Computed values

DFT-r2SCAN run on monoclinic HfO₂, Lu-for-Hf substitution neighboring a Sn-for-Hf substitution, in the q = -1 charge state (remark: such values missed their lab check) finished: O 1s binding energy shift from the defect-free crystal in the initial-state approximation, for one atom 3.1 Å from the defect centre (lower value of 2 site types at this distance) = -0.63 eV, initial-state O 1s core-level binding energy shift relative to the pristine crystal for an atom 3.1 Å from the defect center (higher value of 2 inequivalent site types at that distance) = -0.47 eV, initial-state chemical shift of the oxygen 1s binding energy for one atom 3.2 Å from the centre of the defect, referenced to the perfect lattice = -0.07 eV, initial-state chemical shift of the oxygen 1s binding energy for one atom 3.6 Å from the centre of the defect, referenced to the perfect lattice = 0.10 eV, initial-state chemical shift of the oxygen 1s binding energy for one atom 3.9 Å from the centre of the defect, referenced to the perfect lattice = -0.40 eV, initial-state chemical shift of the oxygen 1s binding energy for one atom 4.0 Å from the centre of the defect, referenced to the perfect lattice = 0.05 eV
DFT-r2SCAN run on A-La₂O₃, Hf-for-La substitution neighboring an O vacancy, net charge +1, on the oxygen lattice site with 6 O–La bonds of 2.73 Å (remark: such values missed their lab check) finished: initial-state chemical shift of the oxygen 1s binding energy for one atom 2.1 Å from the centre of the defect, referenced to the perfect lattice = 0.38 eV, initial-state chemical shift of the oxygen 1s binding energy for one atom 2.2 Å from the centre of the defect, referenced to the perfect lattice = 0.43 eV, initial-state chemical shift of the oxygen 1s binding energy for one atom 2.5 Å from the centre of the defect, referenced to the perfect lattice = 0.25 eV, initial-state chemical shift of the oxygen 1s binding energy for one atom 3.2 Å from the centre of the defect, referenced to the perfect lattice = 0.30 eV, initial-state chemical shift of the oxygen 1s binding energy for one atom 3.3 Å from the centre of the defect, referenced to the perfect lattice = 0.01 eV, O 1s binding energy shift from the defect-free crystal in the initial-state approximation, for one atom 3.4 Å from the defect centre (lower value of 2 site types at this distance) = -0.04 eV
DFT-r2SCAN run on monoclinic ZrO₂ [#14], Al-for-Zr substitution neighboring an Y-for-Zr substitution, in the q = -2 charge state (remark: such values missed their lab check) finished: initial-state chemical shift of the oxygen 1s binding energy for one atom 0.8 Å from the centre of the defect, referenced to the perfect lattice = -1.04 eV, initial-state chemical shift of the oxygen 1s binding energy for one atom 2.2 Å from the centre of the defect, referenced to the perfect lattice = -0.48 eV, initial-state chemical shift of the oxygen 1s binding energy for one atom 2.4 Å from the centre of the defect, referenced to the perfect lattice = -0.56 eV, initial-state chemical shift of the oxygen 1s binding energy for one atom 2.5 Å from the centre of the defect, referenced to the perfect lattice = -0.49 eV, initial-state chemical shift of the oxygen 1s binding energy for one atom 3.0 Å from the centre of the defect, referenced to the perfect lattice = -0.37 eV, initial-state O 1s core-level binding energy shift relative to the pristine crystal, averaged over 2 atoms at 3.1 Å from the defect center (lower value of 2 inequivalent site types at that distance) = -0.64 eV
DFT-r2SCAN run on sapphire (Al₂O₃), Ga-for-Al substitution neighboring an Y-for-Al substitution, in the q = 0 charge state (remark: such values missed their lab check) finished: initial-state O 1s BE shift vs. the perfect crystal (avg. of 3 atoms, 1.6 Å from defect center) = -0.23 eV, initial-state O 1s core-level binding energy shift relative to the pristine crystal, averaged over 3 atoms at 2.9 Å from the defect center (lower value of 2 inequivalent site types at that distance) = -0.30 eV, initial-state ΔE_B(O 1s) w.r.t. perfect crystal (avg. of 3 atoms at r = 2.9 Å from defect center, higher-valued of 2 site types at this r) = 0.12 eV, initial-state O 1s BE shift vs. the perfect crystal (avg. of 2 atoms, 4.6 Å from defect center) = -0.20 eV